{"formula": "PbSnSeTe", "sg": "R-3m", "case": "S substituting for Te (next to 6 Sn), 1 in 8", "xc": "N12-SX", "remark": "doubtful: the cells may differ in a second way, such as a distortion that only some of them made, so their differences needn't come from the stated change", "computed largest energy gap near the Fermi level [eV]": 0.617, "computed HOMO-LUMO energy gap ΔEHL [eV]": 0.617}
{"formula": "In3GaAl4N2P6", "sg": "Cm", "xc": "MACE-MPA-0 (machine-learned potential)", "longitudinal wave speed cL in a polycrystal [km/s]": 5.793, "transverse wave speed cT in a polycrystalline solid [km/s]": 3.012, "elastic-constant Debye temperature TD [K]": 368.7}